When V10Ge3Si3 in Fmm2, orthorhombic is calculated with PBEsol, the total magnetic moment per atom is 0.00 Bohr magnetons per atom.
When BaMn2As2 in P-3m1 is calculated with r2SCAN, the total magnetic moment per atom is 0.00 Bohr magnetons per atom.
We ran r2SCAN on TlAg5Mg6 in Cmmm, orthorhombic and found that its total magnetic moment per atom is 0.00 Bohr magnetons per atom.
When Ni8Si in I4/mmm, tetragonal is calculated with r2SCAN, the total magnetic moment per atom is 0.44 Bohr magnetons per atom.
When spinel Ga2ZnO4 in Fd-3m, cubic is calculated with PBEsol, the total magnetic moment per atom is 0.00 Bohr magnetons per atom.
We ran r2SCAN on NiNbSi2 in Pnma, orthorhombic and found that its total magnetic moment per atom is 0.00 Bohr magnetons per atom.
When GaLaSrO4 in P212121, orthorhombic is calculated with r2SCAN, the total magnetic moment per atom is 0.00 Bohr magnetons per atom.
When Sr2BaO3 in P-3m1, trigonal is calculated with r²SCANh, the total magnetic moment per atom is 0.00 Bohr magnetons per atom.
When GaAl2Te3 in C2/m is calculated with r2SCAN, the total magnetic moment per atom is 0.00 Bohr magnetons per atom.
When Pd2AsTe in P21/c, monoclinic is calculated with r2SCAN, the total magnetic moment per atom is 0.00 Bohr magnetons per atom.
When Rh2MgP in Cmcm, orthorhombic is calculated with r2SCAN, the total magnetic moment per atom is 0.00 Bohr magnetons per atom.
When VOF2 in I4cm, tetragonal is calculated with PBE0, the total magnetic moment per atom is 0.00 Bohr magnetons per atom.